r2SCAN predicts that RhPdB (C2/m) has a formation energy of -0.3 eV per atom.
r2SCAN+rVV10 predicts that Rb4Np3HfS8 (R-3m) has a formation energy of -1.8 eV per atom.
r2SCAN+rVV10 gives Cs3NbPoS3 (#160) a formation energy of -1.3 eV per atom.
r2SCAN+rVV10 gives C5H6O6U (P21/c) a formation energy of -1.1 eV per atom.